Calculated properties

the reaction BH2N(C(CH3)(NCH3))(CH3)* → BHN(C(CH3)(NCH3))(CH3)* + H* on Co(0001)
functional: r²SCAN+rVV10//rev-vdW-DF2
remark: the same calculation in rev-vdW-DF2 missed its lab check; a lower, chelated state may have been missed
forward barrier E$_{a}$,fwd, referenced to the adsorbed reactant: 0.49 eV

H-terminated Ge(100)-(2×1) (one H per dimer atom), band of the N-C stretch of CH2 bonded to C and N (mixed with the C-C stretch of CH3 bonded to C; the lower in wavenumber of 2 such; one mode per cell) at the reacting site after the step Ge-H* + Hf(NEtMe)4 → Ge-NEtMe* + HfH(NEtMe)3, 1.3 nm² surface cell
functional: rev-vdW-DF2
remark: the product may have lower forms
bond length averaged over the stretching bonds: 1.464 Å

monoclinic ZrO$_{2}$ (P2$_{1}$/c), $\mathrm{V_{O}}$-$\mathrm{Ta_{Zr}}$ pair, charge 0, spin 1/2, on the O site with 4 Zr at a mean 2.21 Å, about C1 symmetry, nucleus: Zr with 6 O at 2.08 to 2.22 Å, 3.34 Å from the atom with the most spin
functional: PBEsol on HSE06 geometries
remark: not checked against measurements
⁹¹Zr quadrupole coupling constant C$_{Q}$: -42.0 MHz

subsurface interstitial H in stepped Rh(211), 11 H* per cell, areal density 15.5 nm⁻², weakest-binding one moved to its minimum-energy site in the first 2.15 Å under the surface, other H* staying adsorbed
functional: rev-vdW-DF2
height h of H above the top atoms of the bare surface: -2.08 Å
distance from the hydrogen atom to its nearest rhodium neighbor: 1.87 Å
distance between H and its nearest H neighbour in the adsorbed layer: 3.33 Å
partial charge on H from Bader analysis: -0.06 e

the gas-phase protolysis Pt(CH3)2CpI + HI → Pt(CH3)CpI2 + CH4
functional: transition-state theory with Eckart tunneling on ωB97M-V//ωB97X-D3(BJ)
remark: this method missed its lab check on rates
log₁₀ of the rate coefficient in cm³ molecule⁻¹ s⁻¹ at 100 °C in the high-pressure limit: -29.7
log₁₀ of the rate coefficient in cm³ molecule⁻¹ s⁻¹ at 200 °C in the high-pressure limit: -26.4
log₁₀ of the rate coefficient in cm³ molecule⁻¹ s⁻¹ at 300 °C in the high-pressure limit: -24.1
log₁₀ of the rate coefficient in cm³ molecule⁻¹ s⁻¹ at 400 °C in the high-pressure limit: -22.6

gaseous Sb(NH2)2, name: diamidoantimony
functional: binary-encounter-Bethe (BEB) theory on G0W0 levels//ωB97X-D3(BJ)
remark: this method missed its lab check
peak total electron-impact ionisation cross-section: 10.9 Å²

fcc Al, diffusion of Al-site Au via Al vacancies, path: the lowest for long-range travel
functional: PBEsol
remark: a rival form or path lies close; this method missed its lab check
migration energy E$_{m}$ at ΔV/V$_{0}$ = -1.5% (hydrostatic): 0.576 eV
migration energy E$_{m}$ at ΔV/V$_{0}$ = +1.5% (hydrostatic): 0.518 eV
migration energy at -2% biaxial strain in the (111) plane for the most favorable orientation: 0.555 eV
migration energy at +2% biaxial strain in the (111) plane for the most favorable orientation: 0.472 eV
lowest migration barrier over all orientations with uniaxial stress along [100] giving -1% strain: 0.548 eV
lowest migration barrier over all orientations with uniaxial stress along [100] giving +1% strain: 0.513 eV

Mo (Im$\bar{3}$m), Sc substituting for Mo at a ⟨100⟩ edge dislocation, dislocation with b = ⟨100⟩ lying along ⟨011⟩ in the (011) slip plane, defect–image distance 8.9 Å along the line
functional: RPBE on PBEsol geometries
remark: the same calculation in r2SCAN missed its lab check in other metals
binding energy to the dislocation (positive = attractive): 1.12 eV